DFT results

Calculations on Zr3Ru2In [P4/mmm] with DFT (r2SCAN) yield an Im ε_inter at ħω = 0.5 eV of 38, an Im ε_inter at ħω = 0.75 eV of 35, an Im ε_inter at ħω = 1 eV of 44, an Im ε_inter at ħω = 1.25 eV of 33, an Im ε_inter at ħω = 1.5 eV of 41 and an Im ε_inter at ħω = 2 eV of 26.